Computed values

compound & case & method & remark & E_onset (O K-edge, σ = 0.25 Mb) [eV] & centroid energy of the O K-edge absorption spectrum between 528 and 548 eV [eV] & oxygen K-edge absorption peak energy (1st of 2 peaks) [eV] & O K-edge NEXAFS peak energy (2nd peak out of 2) [eV] \\
\hline
amorphous Ga-Zn-O with Ga:Zn = 5:1 & O atom (neighbours Ga at 1.89 Å (which has 4 O), Ga at 1.93 Å (4 O), Ga at 2.07 Å (4 O); 3.15 Å from the defect) at an O vacancy (charge +2; the missing O was bonded to 2 Ga and 2 Zn; nearest metals Ga at 2.2 Å, Ga at 2.4 Å, Zn at 2.5 Å, Zn at 2.8 Å and Ga at 3.4 Å), 1 eV broadening, energy scale calibrated to ZnO's measured peak & r²SCAN with half a core hole & such values missed their lab check; a learned potential made the glass & 532.39 & 538.61 & 534.8 & 538.7 \\